## triclinic LaNi₃RuB₄ (space group P-1, No. 2)
DFT-PBE results
theoretical electronic band gap: 0.00 eV

## tetragonal VW₆Os (space group I4/mmm, No. 139)
DFT-r2SCAN results
theoretical electronic band gap: 0.00 eV

## SrB2O4 (space group C2)
DFT-HSE06 results
theoretical electronic band gap: 6.95 eV

## rhombohedral TlSbTe₂ (space group R-3m, No. 166)
DFT-HSE06 results
theoretical electronic band gap: 0.33 eV

## cubic Rb₂NaGdCl₆ (space group Fm-3m, No. 225)
r2SCAN+rVV10 results
theoretical electronic band gap: 4.46 eV

## rhombohedral HgTlSi₇As (space group R3m, No. 160)
DFT-HSE06 results
theoretical electronic band gap: 0.47 eV

## TlOH (space group R-3m)
rev-vdW-DF2 results
theoretical electronic band gap: 1.60 eV

## rhombohedral Lu₃TlAs₂S₂ (space group R-3m, No. 166)
DFT-HSE06 results
theoretical electronic band gap: 0.59 eV

## cubic GaCrSe₂ (space group Fd-3m, No. 227)
DFT-PBE results
theoretical electronic band gap: 0.00 eV

## tetragonal LiZnGaP₂ (space group P-4m2, No. 115)
DFT-HSE06 results
theoretical electronic band gap: 1.69 eV

## monoclinic Na₂PtSe₂ (space group C2/m, No. 12)
DFT-HSE06 results
theoretical electronic band gap: 1.65 eV

## orthorhombic CsB₃O₅ (space group Fdd2, No. 43)
DFT-HSE06 results
theoretical electronic band gap: 6.54 eV
expt.: CsB3O5 (P212121): optical gap 7.42 eV (absorption edge)